transition-state theory on rev-vdW-DF2//r2SCAN+rVV10 predicts that the reaction Ru(tmm)(CO)3 → C7H5O3Ru* + H* (by C-H scission; Ru(tmm)(CO)3 = tricarbonyl(trimethylenemethane)ruthenium) at a full inhibitor layer of 3-hexyne (bound by hexyne → C6H9* + ½ H2; 3.2 per nm²), less one molecule per cell, on bare Ru(0001) slab (10 Pa gas pressure, 1.57 nm² cell) (remark: not checked against measurements; with estimated vibrations) has a lg(k/s⁻¹) for the reaction starting from the adsorbed state, 250 °C of 1.2.
transition-state theory on HSE06-D3(BJ)//r2SCAN+rVV10 predicts that HfCl4 adsorbed on a full inhibitor layer of butylphosphonic acid (bound by BuPO3H2 + OH* → PC4H10O3* + H2O; 0.7 per nm²) on methylated a-SiO2 slab modeling SiOCH, bearing 2.8 Si-CH3 groups and 1.4 OH groups per nm² (10 Pa gas pressure, 1.45 nm² cell) (remark: not checked against measurements; one patch of a glass that a learned potential made; the slab may have a lower form; with estimated vibrations) has a log10 of the fractional coverage of physisorbed or chemisorbed intact molecules in equilibrium with the gas at 250 °C, not counting reactions of 0.0.
r²SCAN gives Si(Ga)–Al(Ga) in IGZO (P2/m) (Ga and Zn ordered in rows, charge +1, C1 but nearly Cs symmetry, local vibrational mode: the 3rd highest of 6) (remark: its lab check passed, but had no case like this) a ν_harm of 821 cm⁻¹ and a harmonic LVM frequency ω with ³⁰Si instead of ²⁸Si as the defect Si atom of 817 cm⁻¹.
r2SCAN+rVV10 on rescaled rev-vdW-DF2 geometries predicts that Ge in place of one Mo atom 0.7 Å below the Mo(111) surface (remark: the same calculation in rev-vdW-DF2 missed its lab check on pure metals) has a substitution energy of Ge for Mo relative to bulk Ge and bulk Mo of -1.07 eV and a ΔE_seg (this site minus the equivalent site at 5.2 Å depth) of -1.46 eV.
rev-vdW-DF2 gives NiCp(NO) adsorbed on Si-terminated NiSi2(111) a minimum adsorbate–surface Ni–Si distance of 2.19 Å, a minimum adsorbate–surface N–Si distance of 1.83 Å, a minimum adsorbate–surface N–Ni distance of 2.03 Å, a minimum adsorbate–surface O–Si distance of 1.73 Å, a maximum Ni-C bond length within the adsorbate of 2.17 Å and a length of the longest C-C bond within the adsorbed species of 1.45 Å.
ωB97M-V//ωB97X-D3(BJ) gives gaseous Ta(NH2)5 (name: pentaamidotantalum) a N 2p weight in the hole orbital created by vertical ionization of 98 % and an RMS radius of the vertically ionized orbital of 2.2 Å.
r²SCAN predicts that vacancy-mediated migration of Fe in nickel monoaluminide (Pm-3m) (substituting for Ni, as a complex with a vacant Ni site) (remark: not checked against measurements; an upper bound; activation energies built on it missed their lab check) has a migration barrier in all three dimensions of 2.85 eV and a maximum saddle-point energy of the dopant-moving jumps, with the lowest dopant–vacancy pair as zero of 2.67 eV.
LAK on r2SCAN geometries gives an O atom (bonded to 2 In and 1 Ga at 1.90 to 2.22 Å) in a-In–Ga–Zn–O with cation ratio In:Ga:Zn = 1:3:2 (quenched sample no. 2, free of defects) (remark: such values missed their lab check; a learned potential made the glass) a C_Q(¹⁷O) of 4.72 MHz.
r2SCAN+rVV10 gives isolated Cu atom on free-standing monolayer 1H-MoS2 with one Re-for-Mo substitution (relaxed adsorption geometry) a Bader partial charge of copper of 0.51 e, a Hirshfeld magnetic moment of Cu of 0.17 Bohr magnetons, a M_tot of 2 Bohr magnetons, a minimum Cu–S distance of 2.21 Å and a minimum Cu–Mo distance of 2.72 Å.
r2SCAN with HSE06 band edges predicts that a Gd(Si) center in zinc-blende GeSi (F-43m) (remark: not converged with the cell's size; a charge may not be stable; this method missed its lab check; 4f levels left out) has a trap level E_t − E_v (+1/0) of 0.38 eV, a donor ionization energy (+1/0) of 0.72 eV, an acceptor ionization energy (0/-1) of 0.50 eV and a trap depth E_c − E_t (0/-1) of 0.59 eV.
r²SCAN gives a Mo(C) center in cubic diamond (carbon) (spin-polarized, total moment 1 μB at charge state +1 and 2 μB at charge state 0) (remark: this method missed its lab check) a trap level E_t − E_v (+1/0) of 0.29 eV and a donor ionization energy (+1/0) of 4.07 eV.
r2SCAN+rVV10 gives the reaction Hf-O + H2 → Hf-H + H-O of one molecule with one Hf-O bond in a-HfSiO4 (activated complex at one 2.1 Å bond selected for a low-lying TS, attacked Hf centre with 5 O ligands, departing O linked to 3 Hf at 97° and 108° to that bond) (remark: a learned potential made the glass; the attacked bond doesn't fully break) a separation between the Hf under attack and the departing O of 2.44 Å, a distance between the attacked Hf and the attacking H of the molecule of 1.94 Å, an interatomic distance between the reacting molecule's attacking H and the migrating H of 1.28 Å and a distance between the leaving O and the transferred H of 1.06 Å.
HISS predicts that an O(i) center in monoclinic hafnium oxide (P2_1/c) (spin-polarized, total moment 0 μB at charge state 0 and 1 μB at charge state -1) (remark: a lower electronic state was found; one charge is never the lowest (negative U); such values missed their lab check) has an E_opt (vertical), electron photoionization to the conduction band from charge -1 of 6.53 eV.
transition-state theory on rev-vdW-DF2//r2SCAN+rVV10 gives the reaction O-[C4H12NSi]* + MoCl5 → O-MoCl4* + [C4H12NSi]Cl at a full inhibitor layer of bis(dimethylamino)dimethylsilane (bound by SiMe2(NMe2)2 + H* → SiC4H12N* + C2H7N; 1.9 per nm²) on amorphous-like RuO2 layer on Ru(0001) with 3.8 surface OH per nm² (modelling Ru's native oxide) (10 Pa gas pressure, 1.57 nm² cell) (remark: not checked against measurements; a structure isn't fully relaxed; an upper limit; from a constrained structure, not a true saddle; its electronic state is in doubt; one patch of a glass that a learned potential made; the adsorbed precursor is ionized, so this holds only at about one per cell; the true top may be higher; with estimated vibrations) a lg(k/s⁻¹) for the reaction starting from the adsorbed state, 400 °C of -8.4.
rev-vdW-DF2 predicts that Ti(HN(CH3)2)(N(CH3)2)2Cp(NH) adsorbed on N/Ti-terminated TiN(100) (remark: this method missed its lab check) has an E_f (vs. Ti(s), CH4(g), NH3(g), H2(g)) of 6.89 eV.
r2SCAN ΔSCF on HSE06 geometries predicts that a Si atom (bonded to 4 O at 1.60 to 1.65 Å; 2.5 Å into the amorphous SiO2 from the Si0.75Ge0.25/SiO2 interface at the channel's lower face) in a stack of HfO2/SiO2 on strained Si0.75Ge0.25(001) lattice-matched in plane to Si (remark: atoms' shifts narrowly missed their lab check; one small model of the interface; the alloy is an ordered stand-in; the frozen core made Si's shifts 12% too large in test molecules; includes this model's interface dipole) has a Si 2p CLS vs. mean BE inside Si0.75Ge0.25 of 3.27 eV.
B3LYP-D4/C-PCM gives the neutral hydrolysis of the Si–H bond of SiGe in aqueous media (cluster model: Si(GeH3)(OH)2–H) (in neat water with 3 additional explicit waters, associative route) (remark: this method missed its lab check) an increase in Gibbs energy at 25 °C across the pair of points setting the barrier in ωB97M-V of 103.7 kJ/mol.
transition-state theory on HSE06-D3(BJ)//r2SCAN+rVV10 predicts that the reaction O-H* + MoO2Cl2 → O-MoO2Cl* + HCl at a full inhibitor layer of tris(dimethylamino)(methyl)silane (bound by SiMe(NMe2)3 + H* → SiC5H15N2* + C2H7N; 1.8 per nm²) on amorphous Al2O3 with 7.2 OH per nm² (1.11 nm² cell, gas at 10 Pa) (remark: not checked against measurements; one patch of a glass that a learned potential made; other bonds change too; the slab has a lower form; with estimated vibrations) has a log10(net TOF / s⁻¹) at 250 °C, without competing reactions of 0.2, a log10(net TOF / s⁻¹) at 400 °C, without competing reactions of -0.1 and a log10(net TOF / s⁻¹) at 550 °C, without competing reactions of -0.2.
RPBE on rescaled PBEsol geometries predicts that S atom adsorption on the (111) surface of silver (Fm-3m) (unreconstructed vicinal (332), close-packed B-type steps (triangular microfacet), terrace width 13.2 Å, one S per 8.6 Å of step length, S in an fcc site at the step, bound to 2 step-edge and 1 terrace Ag) (remark: not checked against measurements) has an energy relative to the most stable terrace site of -0.12 eV.
a mean-field microkinetic model on rev-vdW-DF2 (worse than guessing on published processes) predicts that thermal ALD of Ir on Ir(111) from Ir(C2H4)2(acac), then B2H6 (doses: 10 Pa for 2 s then 100 Pa for 10 s, with 5 s purges, acac: acetylacetonate) (remark: this model missed its lab check; the model has no sink for the precursor's carbon, so any that stays limits growth; saturation is unsure, as dense layers rebuild the surface; unlimited, CVD-like growth from an endless supply of gas, with solid B favoured) has a net Ir GPC at 400 °C of 0.47 atoms/nm².
rev-vdW-DF2 predicts that the loss of one H atom from adsorbed Rh(CH2CHCH2)3 to the Al/Rh-terminated RhAl(110) surface, leaving Rh(CH2CHCH2)2(CH2CHCH)* and H* (remark: this method missed its lab check; the barrier may be too low, as DFT didn't follow the whole path) has an E_TS − E_IS, with the adsorbed reactant as initial state of 0.57 eV and a transition-state level on the energy profile, with the gas-phase reactant as zero of -0.23 eV.
LDA on r2SCAN+rVV10 geometries predicts that an unsupported 6-cation-layer (100) slab cleaved from ferroelectric o-Hf0.5Zr0.5O2 (Pca21) (polar axis c, Hf and Zr in alternate planes, 1×2 cell, bare, doped with 2 N for O and 1 O vacancy per 51 Å² cell, dopants in the middle layers) (remark: not checked against measurements; the doped film is only metastable; its sign can depend on which middle layer the dopants took) has a dopant-induced change in the vacuum energy difference across the slab (surface with higher E_vac before doping minus the opposite surface) of -0.18 eV.
r2SCAN+rVV10 predicts that one He atom in a-ZrO2 (most favorable site in one cell, center to nearest glass atom 2.38 Å before insertion, shortest contact after insertion 2.45 Å for He–O, no thermal motion) (remark: a learned potential made the glass) has an atoms-in-molecules (AIM) charge on helium of -0.03 e, a maximum host-atom displacement of 0.07 Å and a glass deformation energy E_def of 0.02 eV.
r2SCAN+rVV10 predicts that the etch step (*Si)GeI3 → *SiI + GeI2(g) (GeI2 leaving) on Si(111), with one H on each top Si atom (1.15 nm² cell) has a transition-state shift in the cell's outward dipole moment, referenced to the surface before the step of -0.15 e Å, a TS Hirshfeld charge (reacting Si atom) of 0.07 e, a TS Hirshfeld charge (reacting Ge atom) of 0.15 e, a TS Hirshfeld charge (reacting I atom) of 0.01 e and a change in supercell dipole along the outward surface normal, from the pre-reaction surface to the post-reaction surface free of gaseous products of 0.22 e Å.
transition-state theory on r2SCAN+rVV10 predicts that the reaction [C5H4N]* + HfI4 → I* + [C5H4N]HfI3* at a full inhibitor layer of pyridine (bound by pyridine → C5H4N* + ½ H2; 4.7 per nm²) on bare Cu(111) (1.48 nm² cell, gas at 10 Pa) (remark: not checked against measurements; a higher saddle may lie on the way; a surface atom is drawn up, over an unknown barrier; from a constrained structure, not a true saddle; the product can fall back, so it assumes a further step that takes 1 s; with estimated vibrations) has a log10(net TOF / s⁻¹) at 150 °C, without competing reactions of -25.7, a log10(net TOF / s⁻¹) at 250 °C, without competing reactions of -23.3 and a log10(net TOF / s⁻¹) at 350 °C, without competing reactions of -21.7.
ωB97M-V//ωB97X-D3(BJ) gives the gas-phase dissociative ionization e⁻ + SiMe2(NH2) → SiMe(NH2) + CH3⁺ + 2 e⁻ (remark: not checked against measurements) a 0 K thermochemical limit for the reaction of 11.70 eV.
harmonic transition-state theory on optB88-vdW//rev-vdW-DF2 gives the reaction CH3CH* → CH3C* + H* on Mo/N-terminated β-Mo2N(001) (remark: the same calculation in rev-vdW-DF2 missed its lab check on barriers) a base-10 logarithm of the forward reaction rate constant in s⁻¹ at 200 °C of 13.0, a base-10 logarithm of the forward reaction rate constant in s⁻¹ at 300 °C of 13.0, a base-10 logarithm of the forward reaction rate constant in s⁻¹ at 400 °C of 13.0 and a log10 of the reverse rate coefficient in s⁻¹ per surface site at 300 °C, for unit coverages of the reacting species of 7.2.
CCSD(T)//ωB97X-D3(BJ) gives the metathesis reaction Al(C2H5)3 + Al(CH3)3 → Al(C2H5)2(CH3) + Al(C2H5)(CH3)2 in the gas phase (remark: not checked against measurements) a Δ_rH(298 K) of -0.2 kJ/mol.
r2SCAN with semicore states gives an O atom (bonded to 2 In, 1 Ga and 1 Zn at 1.88 to 2.26 Å) in amorphous In-Ga-Zn oxide (In:Ga:Zn = 2:2:1) (defect-free, quenched sample 2) (remark: such values missed their lab check; a learned potential made the glass) a C_Q(¹⁷O) of -2.23 MHz.
r2SCAN + T-matrix and Boltzmann transport predicts that an Y(Si) center in 4H-silicon carbide (4H polytype, quasicubic silicon site, -1 charge state, defect density 1 × 10²⁰ cm⁻³, without phonon-electron scattering) (remark: this method missed its lab check on dopants that give free carriers) has a mean phonon-defect scattering rate τ⁻¹ at 2 THz from the mass perturbation V_M alone of 0.40 ns⁻¹, a mean phonon-defect scattering rate τ⁻¹ at 3 THz from the mass perturbation V_M alone of 2.6 ns⁻¹, a mean phonon-defect scattering rate τ⁻¹ at 4 THz from the mass perturbation V_M alone of 13 ns⁻¹, a mean phonon-defect scattering rate τ⁻¹ at 6 THz from the mass perturbation V_M alone of 270 ns⁻¹, a mean phonon-defect scattering rate τ⁻¹ at 8 THz from the mass perturbation V_M alone of 99 ns⁻¹ and a mean phonon-defect scattering rate τ⁻¹ at 12 THz from the mass perturbation V_M alone of 58 ns⁻¹.
transition-state theory on r2SCAN+rVV10 predicts that the reaction [C11H19O2]* + HfCp(NMe2)3 → NMe2* + [C11H19O2]Hf(C5H5)(NMe2)2 (HfCp(NMe2)3 = (cyclopentadienyl)tris(dimethylamido)hafnium) at a full inhibitor layer of 2,2,6,6-tetramethyl-3,5-heptanedione (enol) (bound by Hthd + NH2* → C11H19O2* + NH3; 1.7 per nm²) on a-Si3N4 with 4.3 NH2/nm² and 4.3 NH/nm² (10 Pa gas pressure, 1.16 nm² cell) (remark: not checked against measurements; from a constrained structure, not a true saddle; its edge-sharing tetrahedra may be unusually reactive; one patch of a glass that a learned potential made; the slab has a lower form; with estimated vibrations) has a log10(ν / s⁻¹) of the reaction out of the adsorbed state at 250 °C of 11.0 and a lg(k/s⁻¹) for the reaction starting from the adsorbed state, 250 °C of -61.8.